compound, symmetry, case, theory, remark, result
In3AlN4, P3m1, -, DFT-LDA, -, volume 14 Å³/atom
MgScS2I, "I-4m2, tetragonal", -, PET-MAD-S 1.6 (machine-learned potential), -, bulk modulus 52 GPa
ZrPtSi4, "Amm2, orthorhombic", -, DFT-LDA, doubtful: it includes the strain energy of another functional's geometry, formation energy -0.3 eV/atom
Bi2S3, -, "two-dimensional structure, uniaxially strained by +1.5% along a shortest lattice vector", PBE+D3, doubtful, hole mass (harmonic mean over directions) 1.637 m_e
GaB12C2, "R-3m, rhombohedral", "uniaxially strained by +2.4% along [0001], zero transverse strain", DFT (PBEsol), "doubtful: the average over energy may be far from the value at the Fermi level itself, and can even change the other way", density of states within about 0.4 eV of the Fermi level 0.129 states/eV per atom
W2MoO9, Cmmm, -, HSE06@PBE, -, computed smallest direct gap 2.564 eV
Ca2Mg4AsBi3, Cm, -2.4% uniaxial strain along [001], DFT (PBE), -, "hole mass (harmonic mean over directions) 0.125 m_e; energy relative to the unstrained cell 3.212 meV/atom; uniaxial stress, positive in tension -1.463 GPa"
AlC2, "P6/mmm, hexagonal", at the lattice parameters of AlB2, vdW-DF-C09, -, density of states within about 0.2 eV of the Fermi level 0.430 states/eV per atom; mean Fermi velocity 8.345 10⁵ m/s
Sn3SiO8, "C2, monoclinic", at the lattice parameters of SiGe3O8, DFT (r2SCAN), -, computed band gap 2.6 eV
Co3Ag, Pmmm, -3% biaxial strain in the (001) plane, EAM (force field), -, volume 13 Å³/atom
Pb2SSe, "P4/mmm, tetragonal", (001) in-plane biaxial strain of -2.4%, PET-MAD-S 1.6 (machine-learned potential), -, "energy relative to the unstrained cell 14.95 meV/atom; mean in-plane stress, positive in tension -3.784 GPa"
CsKPtF6, F-43m, +2% uniaxial strain along [111], B3LYP, -, computed smallest direct gap 5.115 eV